Formula	Symmetry	Theory	Result
Li2Cu4TiWTe8	I-4m2	DFT (r2SCAN)	crystallographic density D_x 5.49 g/cc; energy above the convex hull of competing phases 23 meV per atom; cohesive energy per atom 3.53 eV atom⁻¹
rhombohedral BaCaCd₂Sn₂P₄	R3m	DFT (r2SCAN)	crystallographic density D_x 5.03 g/cc; energy above the convex hull of competing phases 29 meV per atom; cohesive energy per atom 3.28 eV atom⁻¹
HoPd2B2C	I4/mmm	DFT (r2SCAN)	crystallographic density D_x 9.06 g/cc; energy above the convex hull of competing phases 91 meV per atom; DOS(E_F) 0.46 per eV per atom
Li4B3C5	Pmm2	DFT (PBEsol)	crystallographic density D_x 2.29 g/cc; energy above the convex hull of competing phases 19 meV per atom; DOS(E_F) 0.07 per eV per atom